Computed values

At the r2SCAN+rVV10 level, SnGe3Te4 (space group R3m) shows an atomic volume of 28.8 Å³/atom.

In experiments on SiS2 (Ibam), the density is 2020 kg/m³ (298 K) and the cohesive energy is 4.21 eV per atom (heats of formation). According to r2SCAN+rVV10, orthorhombic SiS2 has a density of 2.10 g cm⁻³, a decomposition energy (negative if stable) of 7 meV atom⁻¹ and a cohesive energy E_c of 4.40 eV per atom.

At the DFT-r2SCAN level, the (101) ordered CuBTe0.5Se1.5 surface (space group C2, monoclinic) shows a surface energy σ of 0.35 J m-2.

According to r2SCAN+DMFT at 600 K with U = 7.6 eV and a fixed double counting, paramagnetic, LiFe6Ge4 (space group R-3m) (u: 7.6, double counting: fixed, bands: r2scan, kelvin: 600) has a band gap of the paramagnetic state from DMFT of 0.0 eV, a maximum persistent local moment μ_loc (one Cartesian component, paramagnetic DMFT) of 1.47 μB and a largest DMFT instantaneous local moment m_inst along the spin quantisation axis of 2.17 μB.

At the AFQMC on cohesion (against r2SCAN) level, InCdAsS (space group R3m, rhombohedral) shows an AFQMC correction to the cohesive energy of 0.08 eV per atom.

According to DFT-r2SCAN, Sc2LiO3 (space group Cmmm, orthorhombic) has a modulus of rigidity of 119 GPa and an elastic modulus (E) of 292 GPa.

At the r2SCAN+rVV10 level, La4Ge3 (space group I-43d) shows a density of 6.28 g cm⁻³, a decomposition energy (negative if stable) of -47 meV atom⁻¹, a cohesive energy E_c of 5.13 eV per atom and a DOS(E_F) of 0.03 per eV per atom.

At the DFT-r2SCAN level, GaSc3 (space group P63/mmc, hexagonal) shows a magnetic moment of 0.46 μ_B/atom.